First-principles data

GGA-PBE gives a (0001)-oriented corundum-type gallium(III) oxide surface (6.7 Å slab) (remark: doubtful: it includes the strain energy of another functional's geometry) a surface energy per unit area of 1.5 J m-2.
GGA-PBEsol predicts that a (001)-oriented pyrite-type palladium diantimonide surface (6.5 Å slab) has a surface energy per unit area of 0.8 J m-2.
PW91 predicts that a (10-10)-oriented Ag<sub>2</sub>In<sub>3</sub> surface (#164) (12.4 Å slab) (remark: doubtful: it includes the strain energy of another functional's geometry) has a surface energy per unit area of 0.6 J m-2.
GGA-PBEsol gives a (110)-oriented FeCo surface (#221) (5.9 Å slab) a surface energy per unit area of 2.6 J m-2.
PET-OMAD-S (machine-learned potential) gives a (110)-oriented L21 AuAgZn<sub>2</sub> surface (8.8 Å slab) a surface energy per unit area of 1.0 J m-2.
PET-OMAD-S (machine-learned potential) gives the (11-20) surface of In2CO (P-6m2) (7.7 Å film) a surface energy per unit area of 0.8 J m-2.
MACE-MPA-0 (machine-learned potential) predicts that a (101)-oriented TaP<sub>4</sub> surface (#123) (8.1 Å slab) has a surface energy per unit area of 0.9 J m-2.
MACE-MPA-0+D3(BJ) (machine-learned potential) predicts that a (001)-oriented SnOS surface (#198) (5.7 Å slab) has a surface energy per unit area of 0.7 J m-2.